We ran r2SCAN shifted to the HSE06 gap on GdAl3(BO3)4 in C2 and found that its absorption threshold for vertical transitions at α = 1 μm⁻¹ is 7.18 eV, its theoretical absorption onset relative to the band gap is 0.12 eV, its absorption threshold for vertical transitions at α = 10 μm⁻¹ is 9.33 eV, its α_direct at λ = 589 nm is 0.00 per μm and its ideal solar cell efficiency η (thickness L = 0.5 μm, direct absorption) is 0.0 %.
We ran r2SCAN+rVV10 on Ba2As2S5 in Pca21 and found that its B/G is 1.81, its longitudinal wave velocity is 3.64 km/s, its shear wave velocity is 2.06 km/s, its Debye velocity is 2.29 km/s, its characteristic Debye temperature Θ is 228 K and its theoretical minimum κL is 0.49 W m⁻¹ K⁻¹.
We ran r2SCAN+U on monoclinic WCaBO₅ in No. 15 and found that its Vzz at the B nucleus is 0.23 ×10²¹ V/m², its asymmetry parameter of the electric field gradient at B is 0.80, its B quadrupolar coupling magnitude is 0.229 MHz and its maximum boron nuclear quadrupole resonance (NQR) frequency is 0.126 MHz.
We ran r2SCAN meta-GGA on orthorhombic Ru₃V in No. 25 and found that its ε2^inter(3 eV) is 30 and its ε2^inter(5 eV) is 11.
When monoclinic GdSO₅H in No. 14 is calculated with r2SCAN meta-GGA, the Vzz at the Gd nucleus is 9.73 ×10²¹ V/m², the asymmetry parameter of the electric field gradient at Gd is 0.83, the Gd quadrupolar coupling magnitude is 299 MHz, the maximum gadolinium nuclear quadrupole resonance (NQR) frequency is 166 MHz, the Vzz at the H nucleus is 4.05 ×10²¹ V/m² and the asymmetry parameter of the electric field gradient at H is 0.02.
We ran r2SCAN meta-GGA on tetragonal AlV₂Sb₃ in No. 115 and found that its average Bader volume per V atom is 12.5 Å3, its average Bader volume per Al atom is 10.2 Å3 and its average Bader volume per Sb atom is 25.8 Å3.
When K2IrF6 in P-3m1 is calculated with r2SCAN meta-GGA, the splitting between the top valence band and the next same-spin band is 0.00 eV.
When monoclinic InPtTe₄ in No. 12 is calculated with r2SCAN+rVV10, the perceptual lightness L* is 81, the a* (CIELAB colour) is -1, the yellowness (b*) is 3 and the C* value in CIELAB color space is 3.